Task: estimate the rev-vdW-DF2//r2SCAN+rVV10 result for the reaction N-H* + Ru(EtCp)2 → N-Ru(EtCp)* + EtCpH (Ru(EtCp)2 = bis(ethylcyclopentadienyl)ruthenium) on amorphous Si3N4 with 4.3 F and 4.3 NH per nm² (1.16 nm² cell) (remark: r2SCAN+rVV10 missed its lab check on barriers; its edge-sharing tetrahedra may be unusually reactive; one patch of a glass that a learned potential made; the slab has a lower form).
Answer: transition-state energy (relative to the separated reactants) 1.70 eV

Task: estimate the transition-state theory on optB88-vdW//r2SCAN+rVV10 result for the reaction Si-H* + Hf(OiPr)4 → Si-Hf(OiPr)3* + iPrOH (Hf(OiPr)4 = tetraisopropoxohafnium) on Si(100)-(2×1), with one H on each dimer atom (2.36 nm² cell, gas at 10 Pa) (remark: r2SCAN+rVV10 missed its lab check on sticking probabilities; with estimated vibrations).
Answer: log10 of the rate constant of the reaction from the adsorbed state in s⁻¹ (250 °C) 1.7

Task: estimate the transition-state theory on optB88-vdW//r2SCAN+rVV10 result for the reaction Hf(NMe2)4 → Hf(NMe2)3* + NMe2* (Hf(NMe2)4 = tetrakis(dimethylamido)hafnium) at a full inhibitor layer of butanethiol (bound by BuSH → C4H9S* + H*; 4.4 per nm²) on NiSi(010) (bare, space group Pnma, shortest axis b) (supercell area 1.13 nm², p<sub>gas</sub> = 10 Pa) (remark: not checked against measurements; crowded by its periodic images; from a constrained structure, not a true saddle; the final products' energy is unknown; the slab has a lower form; with estimated vibrations).
Answer: log10 of the net rate per site in s⁻¹, ignoring competing reactions (150 °C) -50.0, log10 of the net rate per site in s⁻¹, ignoring competing reactions (250 °C) -41.8 and log10 of the net rate per site in s⁻¹, ignoring competing reactions (350 °C) -36.2

Q: What does transition-state theory on optB88-vdW//r2SCAN+rVV10 give for the reaction Ru(EtCp)* + H2 → RuH* + EtCpH on amorphous WO3 with 4.1 OH per nm² (a model of tungsten's native oxide), carrying the product of O-H* + Ru(EtCp)(NC4H4) → O-Ru(EtCp)* + pyrrole (1.46 nm² cell, gas at 10 Pa) (remark: not checked against measurements; a structure isn't fully relaxed; one patch of a glass that a learned potential made; the reference surface relaxed to a lower form; with estimated vibrations)?
A: The Arrhenius activation energy of desorption of the gaseous product (250 °C) is 3.26 eV and the log10 of the rate constant of desorption of the gaseous product in s⁻¹ (250 °C) is -12.5.

Q: What does HSE06-D3(BJ)//r2SCAN+rVV10 give for the reaction Ru(acac)2(CO)2 → RuC12H14O6* (in which the surface's O-H bond parts; Ru(acac)2(CO)2 = bis(acetylacetonato)dicarbonylruthenium) on native oxide of Co metal (wurtzite CoO(0001) model, 5.7 bridging OH groups per nm²) (supercell area of 1.40 nm²) (remark: not checked against measurements)?
A: The reaction energy (from the separated reactants to the adsorbed products) is -1.60 eV.

Task: estimate the optB88-vdW//r2SCAN+rVV10 result for the reaction MoOCl4 → MoOCl3* + Cl* at a full inhibitor layer of butanethiol (bound by BuSH → C4H9S* + ½ H2; 6.1 per nm²) on bare W(110) (1.48 nm² cell) (remark: not checked against measurements; the inhibitors move aside, over an unknown barrier).
Answer: reaction energy (from the separated reactants to the adsorbed products) -0.37 eV

Q: What does transition-state theory on optB88-vdW//r2SCAN+rVV10 (no better than guessing on published processes) give for the initial uptake of tricarbonyl(trimethylenemethane)ruthenium with no inhibitor on clean (100) surface of copper in comparison with amorphous SiO<sub>2</sub> bearing 4.1 OH per square nanometer (10 Pa precursor partial pressure) (remark: r2SCAN+rVV10 missed its lab check on sticking probabilities; first steps on ideal surfaces, not a film's selectivity; one patch of a glass that a learned potential made; the limits are for a further step that takes 1 s or no time; the reference surface relaxed to a lower form; the slab has a lower form; this approach missed its lab check on selectivity; uptake on Cu(100) may be too high)?
A: The lower limit of log10 of the uptake rate on Cu(100) over that on SiO2 (250 °C) is 1.9, the lower limit of log10 of the uptake rate on Cu(100) over that on SiO2 (350 °C) is -0.2, the upper limit of log10 of the uptake rate on Cu(100) over that on SiO2 (250 °C) is 6.5 and the upper limit of log10 of the uptake rate on Cu(100) over that on SiO2 (350 °C) is 7.7.

Task: estimate the transition-state theory on rev-vdW-DF2//r2SCAN+rVV10 result for bis(ethylcyclopentadienyl)ruthenium adsorbed on a full inhibitor layer of aniline (bound by aniline → C6H6N* + H*; 2.7 per nm²), less one molecule per cell, on bare amorphous Al<sub>2</sub>O<sub>3</sub> surface (supercell area 1.11 nm², p<sub>gas</sub> = 10 Pa) (remark: not checked against measurements; crowded by its periodic images; one patch of a glass that a learned potential made; with estimated vibrations).
Answer: log10 of the equilibrium fractional coverage by the intact molecule, ignoring reactions (250 °C) -4.0

Task: estimate the transition-state theory on HSE06-D3(BJ)//r2SCAN+rVV10 result for the reaction GeCl4 → GeCl3* + Cl* on amorphous HfO<sub>2</sub> surface bearing 6.7 OH groups per nm² (supercell area 1.19 nm², p<sub>gas</sub> = 10 Pa) (remark: r2SCAN+rVV10 missed its lab check on sticking probabilities; a higher saddle may lie on the way; a lower path may exist; one patch of a glass that a learned potential made; with estimated vibrations).
Answer: log10 of the rate constant of the reaction from the adsorbed state in s⁻¹ (250 °C) 6.9

Task: estimate the r2SCAN+rVV10 result for an inhibitor layer of trimethoxy(propyl)silane (bound by Si(nPr)(OMe)3 → SiC6H15O3* + ½ H2) on bare cubic-phase TaN(100) with a distortion (in-plane cell area 1.54 nm², areal density of 0.6 molecules/nm²) (remark: its electronic state is in doubt).
Answer: fraction of the surface covered by the molecules' van der Waals spheres 0.38, diameter of the widest opening 7.3 Å and mean height of the molecules' top atoms above the surface 3.7 Å

Q: What does optB88-vdW//r2SCAN+rVV10 give for the reaction Ru(EtCp)* + H2 → RuH(EtCp)* + H* (with that H on an atom that held the fragment) on hydroxylated monoclinic ZrO2(-111), with 4.5 bridging OH per nm², carrying the product of O-H* + Ru(EtCp)(dmpd) → O-Ru(EtCp)* + Hdmpd (supercell area of 1.33 nm²) (remark: not checked against measurements; the reference surface relaxed to a lower form; the surface rearranged as it relaxed)?
A: The reaction energy (from the separated reactants to the adsorbed products) is -0.57 eV.

Q: What does transition-state theory on optB88-vdW//r2SCAN+rVV10 give for tricarbonyl(cycloheptatriene)molybdenum adsorbed on a full inhibitor layer of acetic acid (bound by AcOH → C2H3O* + O* + ½ H2; 3.9 per nm²) on clean (110) surface of molybdenum (supercell area 1.54 nm², p<sub>gas</sub> = 10 Pa) (remark: not checked against measurements; with estimated vibrations)?
A: The log10 of the equilibrium fractional coverage by the intact molecule, ignoring reactions (250 °C) is -5.9.

Q: What does transition-state theory on rev-vdW-DF2//r2SCAN+rVV10 give for bis(ethylcyclopentadienyl)ruthenium adsorbed on a full inhibitor layer of aniline (bound by aniline → C6H6N* + ½ H2; 4.0 per nm²) on Ru(0001)-(2×2)-O (0.25 ML, hcp sites) (supercell area of 1.76 nm²) (remark: not checked against measurements; with estimated vibrations)?
A: The log10 of the rate constant of molecular desorption in s⁻¹ (150 °C) is 12.4.

Task: estimate the rev-vdW-DF2//r2SCAN+rVV10 result for the reaction Mo(CO)2(NO)* + H2 → Mo(CO)(NO)(H2)* + CO on Cu2O(100) with 5.6 bridging OH per nm² (a model of copper's native oxide), carrying the product of O-H* + Mo(MeCp)(CO)2(NO) → O-Mo(CO)2(NO)* + MeCpH (supercell area of 1.43 nm²) (remark: not checked against measurements; a higher saddle may lie on the way; the reference surface relaxed to a lower form; the surface rearranged as it relaxed).
Answer: transition-state energy (relative to the separated reactants) 1.36 eV

Task: estimate the transition-state theory on optB88-vdW//r2SCAN+rVV10 result for the reaction Ru(EtCp)2 → C14H17Ru* + H* (by C-H scission; Ru(EtCp)2 = bis(ethylcyclopentadienyl)ruthenium) at a full inhibitor layer of p-toluidine (bound by toluidine → C7H8N* + ½ H2; 4.0 per nm²) on clean (111) surface of copper (supercell area 1.48 nm², p<sub>gas</sub> = 10 Pa) (remark: not checked against measurements; with estimated vibrations).
Answer: Arrhenius activation energy of the reaction from the adsorbed state (250 °C) 2.46 eV, log10 of the rate constant of the reaction from the adsorbed state in s⁻¹ (250 °C) -9.8, log10 of the reverse rate constant in s⁻¹ (250 °C) 7.8 and log10 of the reaction probability per collision (250 °C) -21.3

Q: What does transition-state theory on optB88-vdW//r2SCAN+rVV10 give for (ethylcyclopentadienyl)(pyrrolyl)ruthenium adsorbed on clean (111) surface of platinum (supercell area of 1.07 nm²) (remark: not checked against measurements; a lower, reacted state exists; its electronic state is in doubt)?
A: The Arrhenius activation energy of molecular desorption (250 °C) is 2.01 eV, the log10 of the rate constant of molecular desorption in s⁻¹ (150 °C) is -5.5, the log10 of the rate constant of molecular desorption in s⁻¹ (250 °C) is -0.9, the log10 of the rate constant of molecular desorption in s⁻¹ (350 °C) is 2.2 and the log10 of the rate constant of molecular desorption in s⁻¹ (450 °C) is 4.4.

Task: estimate the rev-vdW-DF2//r2SCAN+rVV10 result for the reaction C5H13O2Si* + H2 → C5H14O2Si + H* at a full inhibitor layer of trimethoxy(propyl)silane (bound by Si(nPr)(OMe)3 + H* → SiC5H13O2* + CH4O; 1.8 per nm²) on TiN(111) + 1 ML O (next-layer N sites) + 1/3 ML H (on O) (supercell area of 1.62 nm²) (remark: r2SCAN+rVV10 missed its lab check on layers' densities and losses; a lower path may exist).
Answer: activation barrier (from the adsorbed state) 2.81 eV and transition-state energy (relative to the separated reactants) 2.71 eV

Q: What does r2SCAN+rVV10 give for the reaction HfCl4 → HfCl3* + Cl* at a full inhibitor layer of (dimethylamino)trimethylsilane (bound by SiMe3(NMe2) → SiC5H14N* + ½ H2; 1.9 per nm²), less one molecule per cell, on clean (111) surface of iridium (supercell area of 1.59 nm²)?
A: The Bader charge of the reacting Ir atom at the transition state is 0.13 e, the Bader charge of the reacting Hf atom at the transition state is 2.25 e and the Bader charge of the reacting Cl atom at the transition state is -0.51 e.

Q: What does transition-state theory on r2SCAN+rVV10 give for the reaction Ru(Et-chd)* + H2 → Ru(H2)* + Et-chd (with the co-reactant's H-H bond parted) on amorphous Ta2O5 with 4.7 OH per nm², carrying the product of Ru(PhEt)(Et-chd) → RuC8H12* + C8H10* (and then C8H10 leaves to the gas) (supercell area 1.27 nm², p<sub>gas</sub> = 10 Pa) (remark: not checked against measurements; a barrierless path may exist; a higher saddle may lie on the way; a lower path may exist; includes a rearrangement of the surface; one patch of a glass that a learned potential made; the precursor's own reaction is doubtful; the slab has a lower form)?
A: The log10 of the net rate per site in s⁻¹, ignoring competing reactions (150 °C) is -11.5, the log10 of the net rate per site in s⁻¹, ignoring competing reactions (250 °C) is -8.7, the log10 of the net rate per site in s⁻¹, ignoring competing reactions (350 °C) is -6.9 and the log10 of the net rate per site in s⁻¹, ignoring competing reactions (450 °C) is -5.6.

Task: estimate the r2SCAN+rVV10 result for MoO2Cl2 adsorbed on a full inhibitor layer of butanethiol (bound by BuSH → C4H9S* + ½ H2; 6.5 per nm²) on bare NiAl(110) (0.92 nm² cell) (remark: not checked against measurements).
Answer: molecular adsorption energy (negative if bound) -0.62 eV

Q: What does r2SCAN+rVV10 give for tricarbonyl(2,3-dimethylbutadiene)ruthenium adsorbed on Si0.5Ge0.5(100)-(2×1), with one H on each dimer atom (1.22 nm² cell) (remark: one random arrangement of the alloy)?
A: The shortest distance from the molecule's Ru to the surface's H is 3.13 Å.

Q: What does r2SCAN+rVV10 give for dicobalt hexacarbonyl tert-butylacetylene adsorbed on a full inhibitor layer of (dimethylamino)trimethylsilane (bound by SiMe3(NMe2) + H* → SiC3H9* + C2H7N; 2.8 per nm²), less one molecule per cell, on amorphous SiO<sub>2</sub> surface bearing 4.1 OH groups per nm² (supercell area of 1.45 nm²) (remark: not checked against measurements; one patch of a glass that a learned potential made; the slab has a lower form)?
A: The molecular adsorption energy (negative if bound) is -0.85 eV.

Q: What does r2SCAN+rVV10 give for the reaction CoCp2 → C10H9Co* + H* (by C-H scission, and then H2O leaves to the gas, taking the surface's OH with it; CoCp2 = bis(cyclopentadienyl)cobalt) on model ruthenium native oxide, disordered RuO<sub>2</sub> on Ru(0001), OH density 3.8 per nm² (supercell area of 1.57 nm²) (remark: one patch of a glass that a learned potential made)?
A: The H-O distance at the transition state (a bond that the reaction forms) is 1.19 Å, the C-H distance at the transition state (a bond that the reaction breaks) is 1.44 Å, the lower bound on the transition state's imaginary frequency is 1044 cm-1 and the zero-point correction to the transition-state energy (relative to the separated reactants) is 0.04 eV.

Q: What does transition-state theory on r2SCAN+rVV10 (no better than guessing on published processes) give for the initial uptake of MoOCl4 with no inhibitor on clean (0001) surface of ruthenium in comparison with amorphous SiO<sub>2</sub> bearing 4.1 OH per square nanometer (10 Pa precursor partial pressure) (remark: this method missed its lab check on sticking probabilities; first steps on ideal surfaces, not a film's selectivity; one patch of a glass that a learned potential made; the slab has a lower form; this approach missed its lab check on selectivity; uptake on Ru(0001) may be too high)?
A: The log10 of the uptake rate on Ru(0001) over that on SiO2 (250 °C) is 1.2, the log10 of the uptake rate on Ru(0001) over that on SiO2 (400 °C) is 1.8 and the log10 of the uptake rate on Ru(0001) over that on SiO2 (550 °C) is 2.3.

Task: estimate the optB88-vdW//r2SCAN+rVV10 result for the reaction Ge-H* + SnCl4 → Ge-SnCl3* + HCl on Ge(100)-(2×1):H with one H per dimer atom (supercell area of 1.28 nm²) (remark: r2SCAN+rVV10 missed its lab check on barriers; an approximate top, which may be no true saddle).
Answer: activation barrier (from the adsorbed state) 0.95 eV and transition-state energy (relative to the separated reactants) 0.42 eV